DFT results

According to r²SCAN on r²SCAN+rVV10 geometries, a surface Ir atom (bonded to 9 Ir, and to C of the adsorbate; 1.2 Å below the adsorbate-free surface's top heavy atom) beside the adsorbed product of the step Pt(MeCp)Me3 → C9H15Pt* + H* (Pt(MeCp)Me3 dissociates at a C-H bond of the ring's methyl) on Ir(111)-(2×2) with 0.25 ML of O in fcc sites (areal coverage of 0.98 per square nanometer) (remark: the product may have lower forms) has a Bader charge on Ir in the ground state of 0.04 e and a Bader atomic charge q(Ir) in the core-hole final state, hole charge counted of -0.13 e.
According to scalar-relativistic PBE0, a free pair of neutral iron and tungsten atoms (lowest state found, referenced to the free atoms) (remark: not checked against measurements) has an interaction energy ΔE_int at 0.7 Å of 685.0 eV, an interaction energy ΔE_int at 0.8 Å of 378.2 eV and an interaction energy ΔE_int at 0.9 Å of 215.0 eV.
According to r2SCAN meta-GGA, a Ga atom (bonded to 4 O; to 5 O without the defect; 2.23 Å from the defect) at an O vacancy (charge +2; the missing O was bonded to 2 In and 2 Ga; nearest metals Ga at 2.2 Å, In at 2.6 Å, In at 2.7 Å, Ga at 2.7 Å and Ga at 3.4 Å) in amorphous In-Ga oxide (In:Ga = 2:1) (remark: such values missed their lab check; a learned potential made the glass) has a C_Q (e²qQ/h) of ⁷¹Ga of 17.6 MHz and an EFG asymmetry parameter η of 0.25.
According to DD-RSH-CAM, an As dopant on a Ga site (As_Ga) in α-gallium sesquioxide (remark: a further charge may be stable) has a maximum stable charge state, q_max of 2 e and a lowest charge state that is stable of 0.00 e.
According to rev-vdW-DF2, the reaction CHCHCCHCHO* + O* → CHCHCCHCO* + OH* on the Cu(111) surface (remark: this method missed its lab check) has an activation barrier with respect to the separately adsorbed reactants of 1.12 eV.
At the r2SCAN meta-GGA level, vacancy-compensated Sc-doped Pca2₁ ZrO2, Sc on 6.25% of cation sites and vacancies on 1.56% of O sites ((111) film, +2% biaxial strain, one Zr30Sc2O63 SQS) (remark: not checked against measurements) shows a lattice constant a of 5.320 Å, a unit-cell parameter b of 5.107 Å and a lattice constant c of 5.142 Å.
According to transition-state theory on ωB97M-V//r²SCAN+rVV10, the reaction O-H* + Hf(MeCp)2Me(OMe) → O-Hf(MeCp)2Me* + MeOH (Hf(MeCp)2Me(OMe) = methoxo(methyl)bis(methylcyclopentadienyl)hafnium) at a full inhibitor layer of acetic acid (bound by AcOH + OH* → C2H3O2* + H2O; 3.4 per nm²), less one molecule per cell, on OH-terminated amorphous SiO2 (4.1 OH nm⁻²) (1.45 nm² periodic slab, gas held at 10 Pa) (remark: not checked against measurements; one patch of a glass that a learned potential made; the slab has a lower form; with estimated vibrations) has a log10(net TOF / s⁻¹) at 150 °C, without competing reactions of -2.3, a log10(net TOF / s⁻¹) at 250 °C, without competing reactions of -2.6 and a log10(net TOF / s⁻¹) at 350 °C, without competing reactions of -2.8.
According to PW6B95-D3(BJ)//ωB97X-D3(BJ), the gas-phase reaction CoCp2 + SiH(NH2)3 → CoHCp + Si(NH2)3(cyclo[CHCHCHCHCH]) (second reactant: a molecular model of a hydride on nitride; surface modeled: silicon nitride) (remark: not checked against measurements; the saddle lies below the separated products; another of the model's groups binds in the highest saddle, which may lie too low) has a ΔH‡(298 K) relative to separated reactants on the doublet surface of 108.5 kJ mol⁻¹.
According to r²SCAN ΔSCF on r²SCAN+rVV10 geometries, a C atom (in C2H5; bonded to 3 H and C) of reacted GaEt3 (split into C4H10Ga (on Si) and C2H5 (on Si)) on bare Si(100) p(2×2) surface with tilted dimers (areal coverage of 0.85 per square nanometer) (remark: its lab check passed, but had no case like this; other products may be lower) has a C 1s core-electron binding energy (CEBE) from the adsorbate-free substrate's vacuum level on a scale anchored to one measured line of 289.78 eV.
According to B2GP-PLYP-D3(BJ)//ωB97X-D3(BJ), gaseous Se(OH)⁺ (triplet, cation of: hydroxoselenium) (remark: the singlet is spin-contaminated, so the true gap is probably about twice this) has a singlet–triplet electronic energy gap (ES − ET) of 0.33 eV.
According to RPBE//rev-vdW-DF2, the reaction CH2C(O)CHCO* + O* → CHC(O)CHCO* + OH* on the Co(0001) surface (remark: not checked against measurements) has a ΔE of reaction with adsorbates at infinite separation of 0.67 eV.
At the vdW-DF2 level, SiF4 on NH-terminated θ-TaN(0001), a complete NH layer occupying the next N sites (molecularly adsorbed at 1.12 per nm²) (remark: not checked against measurements; an idealized termination) shows an E_slab+ads − E_slab − E_ads,free of -0.23 eV.